1. Ti6PtPd (space group Pm-3, cubic): WC average DOS within approximately ±0.2 eV of the Fermi level 1.323 states/eV per atom
2. NbVFe (space group Imma, orthorhombic): rMS-RPBEl average DOS within approximately ±0.2 eV of the Fermi level 1.130 states/eV per atom
3. Ta5Rh (space group P4/mmm, tetragonal), +2% biaxial strain in the (001) plane: DFT (LDA) average DOS within approximately ±0.2 eV of the Fermi level 0.820 states/eV per atom
4. Y3AlN (space group Pm-3m), -0.8% biaxial strain in the (111) plane: BLYP average DOS within approximately ±0.2 eV of the Fermi level 0.418 states/eV per atom, total energy per atom referenced to zero strain 1.581 meV atom⁻¹, average in-plane stress (tensile positive) -1.459 GPa
5. AgSb3 (space group P4/mmm, tetragonal): DFT-HSE06 (remark: doubtful: it relaxed to a cell whose proportions differ from the given one's by over 8%) average DOS within approximately ±0.2 eV of the Fermi level 0.340 states/eV per atom, average Fermi velocity 11.56 10⁵ m/s
6. Hf2VS2Se4 (space group P3m1): vdW-DF-cx average DOS within approximately ±0.2 eV of the Fermi level 0.330 states/eV per atom, spin polarization near the Fermi level 81.71 %, maximum site-projected spin moment 1.376 μB
7. Co2PdSn4 (space group R-3m), +1.5% biaxial strain in the (0001) plane: HSE03 average DOS within approximately ±0.2 eV of the Fermi level 0.459 states/eV per atom, total energy per atom referenced to zero strain 5.036 meV atom⁻¹, average in-plane stress (tensile positive) 2.732 GPa
8. CuSbTe (space group Pmn2_1, orthorhombic): r²SCAN+SOC average DOS within approximately ±0.2 eV of the Fermi level 0.377 states/eV per atom
9. PdSi2 (space group Fm-3m, cubic), on the lattice of NiSi2: DFT (LDA) average DOS within approximately ±0.2 eV of the Fermi level 0.286 states/eV per atom, average Fermi velocity 5.766 10⁵ m/s
10. TiNbSe4 (space group P2/m, monoclinic), +2% biaxial strain in the (001) plane: r²SCAN+D3(BJ) average DOS within approximately ±0.2 eV of the Fermi level 0.511 states/eV per atom, total energy per atom referenced to zero strain 7.836 meV atom⁻¹, average in-plane stress (tensile positive) 2.825 GPa
11. α-titanium (space group P6_3/mmc, hexagonal), +1.8% shear strain between [0001] and [11-20]: DFT (LDA) average DOS within approximately ±0.2 eV of the Fermi level 1.244 states/eV per atom, average Fermi velocity 2.491 10⁵ m/s, total energy per atom referenced to zero strain 0.648 meV atom⁻¹, stress in shear 0.642 GPa
12. CoPt2NiSi2 (space group R3m, rhombohedral), +1.5% biaxial strain in the (0001) plane: SCAN+rVV10 average DOS within approximately ±0.2 eV of the Fermi level 0.339 states/eV per atom, total energy per atom referenced to zero strain 5.591 meV atom⁻¹, average in-plane stress (tensile positive) 4.253 GPa
13. La2HfZrGe2 (space group Immm, orthorhombic): optB88-vdW average DOS within approximately ±0.2 eV of the Fermi level 1.396 states/eV per atom
14. TiHfCAs (space group P6_3mc, hexagonal): DFT-PBEsol average DOS within approximately ±0.2 eV of the Fermi level 0.625 states/eV per atom, G_Hill 80.95 GPa, Hill-averaged Young's modulus 211.0 GPa, elastic stiffness c11 233.2 GPa, elastic stiffness c12 146.6 GPa, elastic stiffness c13 138.8 GPa
15. Zn3Ge (space group Pm-3m, cubic): r²SCAN+D3(BJ)+SOC average DOS within approximately ±0.2 eV of the Fermi level 0.311 states/eV per atom
16. Ti5Ga (space group Cmmm, orthorhombic), +2% uniaxial strain along [001]: DFT-r2SCAN average DOS within approximately ±0.2 eV of the Fermi level 1.218 states/eV per atom
17. HfPt4 (space group I4/m, tetragonal), on the lattice of VPt4: LAK average DOS within approximately ±0.2 eV of the Fermi level 0.829 states/eV per atom
18. Ta2W3Ti4 (space group P-3m1, trigonal): DFT-HSE06 (remark: doubtful) average DOS within approximately ±0.2 eV of the Fermi level 1.220 states/eV per atom
19. Nb2C (niobium hemicarbide) (space group P-3m1, trigonal), +0.8% biaxial strain in the (10-10) plane: LAK average DOS within approximately ±0.2 eV of the Fermi level 0.286 states/eV per atom, average Fermi velocity 3.723 10⁵ m/s, total energy per atom referenced to zero strain 2.065 meV atom⁻¹, average in-plane stress (tensile positive) 3.158 GPa
20. Sr2HfAlO6 (space group Fm-3m, cubic): DFT-HSE06 average DOS within approximately ±0.2 eV of the Fermi level 0.383 states/eV per atom
21. Au3Cu5 (space group Cmmm, orthorhombic): r²SCAN+SOC average DOS within approximately ±0.2 eV of the Fermi level 0.286 states/eV per atom
22. V2W (space group I4/mmm): DFT-r2SCAN average DOS within approximately ±0.2 eV of the Fermi level 1.157 states/eV per atom, average Fermi velocity 4.220 10⁵ m/s
23. W (wolfram) (space group Cccm, orthorhombic): DFT-HSE06 average DOS within approximately ±0.2 eV of the Fermi level 0.730 states/eV per atom
24. Ru2CoAl3 (space group P4/mmm, tetragonal): r²SCAN+rVV10 average DOS within approximately ±0.2 eV of the Fermi level 0.611 states/eV per atom